Mn substituting for Al at the Σ3 (112)[1-10] symmetric tilt grain boundary in CsCl-type RhAl, one solute atom per 0.87 nm²; DFT-PBEsol (remark: not checked against measurements); minimum segregation energy over all sites, relative to a substitutional site in bulk RhAl (negative if bound) -0.06 eV